Calculated properties

With HSE06, we obtain for interstitial O near the interface of SiO2 on the polar faces of Al0.25Ga0.75N (5.7 Å into the amorphous SiO2 from interface 2, the N face, (000-1), of Al0.25Ga0.75N against SiO2, bonded to 1 O + 1 Si at charge +1, bonded to 1 Ga + 1 Si at charge -2) (remark: one site in one model; this method missed its lab check) an E(+1/0) − E_V, with E_V of Al0.25Ga0.75N of 0.40 eV, a thermodynamic transition level (+1/0), energy below the conduction band edge of Al0.25Ga0.75N of 3.32 eV, a +1/0 trap level above the valence band edge of amorphous SiO2 of 1.23 eV and a trap depth below the conduction band of amorphous SiO2, +1/0 transition of 6.24 eV.